DFT results

Compound; Space group; System; Theory; Remark; Result; observed
PbLaO2Cl; Cmcm, No. 63; -; r²SCANh; -; "calculated least direct gap 4.65 eV; density 6.84 g/cm³; energy above competing phases 46 meV/atom"; -
cubic SrVO3; Pm-3m; -; r²SCAN+U; -; "density 5.45 g/cm³; states at Fermi level 0.272 per eV per atom"; -
Cs2AuAs; Cmcm, No. 63; -; GGA-PBE; -; magnetic moment 0.00 μB/atom; -
chlorine trifluoride oxide; P21/c, No. 14; -; diffusion Monte Carlo on cohesion (with LDA's fixed nodes); -; cohesive energy by diffusion Monte Carlo 1.59 eV per atom; -
Hf3Te2; I4/mmm; -; GGA-PBE; -; "density 10.03 g/cm³; energy above competing phases -25 meV/atom; cohesive energy 5.41 eV/atom; states at Fermi level 0.45 per eV per atom"; -
PaO2F; Pnma; -; r2SCAN meta-GGA; -; magnetic moment 0.00 μB/atom; -
SrPbV2O6; I4mm, No. 107; -; r²SCAN+U; -; magnetic moment 0.00 μB/atom; -
La4Cr3Ru3O18; P-3, No. 147; -; r2SCAN meta-GGA; -; lead of parallel spins over the best other order -265 meV per magnetic atom; -
RbNaFe2O4; P21, No. 4; -; r2SCAN meta-GGA; -; volume 15.1 Å³/atom; -
alpha-MgCl2; R-3m; -; HSE06 hybrid DFT; -; calculated least direct gap 6.94 eV; band gap = 9.2 eV
Sr2CuZn2As3; P63/mmc, No. 194; -; HSE06 hybrid DFT; -; volume 22.6 Å³/atom; -
tin monoxide; Pbca, No. 61; -; DD-r²SCANH with spin-orbit coupling; -; excess of the least direct gap over the band gap by DD-r2SCANH 0.12 eV; -
MgPtTe; F-43m, No. 216; -; r²SCAN+rVV10; -; formation energy -0.70 eV/atom; -
TlF; I41/amd; -; HSE06 hybrid DFT; -; calculated band gap 4.05 eV; -
HfTi2Cr3Ge3; Amm2, No. 38; double counting: fixed, kelvin: 600; PBEsol+DMFT at 600 K with a fixed double counting, paramagnetic; -; "paramagnet's gap by DMFT 0.0 eV; mass enhancement by DMFT 3.1; electronic heat capacity coefficient γ by DMFT, per formula unit 144.3 mJ/(mol K²); lasting local moment by DMFT 1.8 μB; instantaneous local moment by DMFT 2.70 μB"; -
Na2CrS2; Cmc21, No. 36; -; GGA-PBE; -; magnetic moment 0.00 μB/atom; -
RbNa3Pt2C4; C2, No. 5; -; r²SCAN+rVV10; -; magnetic moment 0.00 μB/atom; -
LiYGa; P-62m, No. 189; -; GGA-PBE; -; volume 21.5 Å³/atom; -
BaCu3O4; P4/mmm, No. 123; -; r2SCAN meta-GGA; the magnetic order is undecided; "largest atomic moment 0.57 μB; magnetisation 0.00 T; size of the spin polarisation at Fermi level 0.0 %; lead of parallel spins over the best other order -32 meV per magnetic atom"; -
CsBaBr2Cl; Pnma; -; GGA-PBE; -; calculated band gap 4.58 eV; -
Li5PrO4; I-4; -; r2SCAN meta-GGA; 4f moments left out; magnetic moment 0.00 μB/atom; -
KLiTe; P4/nmm, No. 129; -; HSEsol; -; magnetic moment 0.00 μB/atom; -
niobium oxytriiodide; C2, No. 5; -; r²SCAN+rVV10; -; "density 5.19 g/cm³; energy above competing phases 1 meV/atom; cohesive energy 4.00 eV/atom"; -
Cu9O8; P-1, No. 2; species: O2, start: crystal; r2SCAN meta-GGA; -; mass that the first step takes up as O2 2.3 %; -